Calculated properties

DFT-PBEsol run on Pd10SeS7 (P1) finished: formation enthalpy = -0.34 eV per atom
TM run on Sc2Y6O (Fm-3m) finished: formation enthalpy = -0.63 eV per atom